Computed values

HfPd5 (F-43m) by SevenNet-0 (machine-learned potential) -> lowest optical phonon at the zone centre (negative if imaginary) -61.00 cm⁻¹
CuAu-I ordered GaInAs2 (P-4m2), +1% biaxial strain in the (001) plane, other dimensions held by LDA -> lowest optical phonon at the zone centre (negative if imaginary) 57.99 cm⁻¹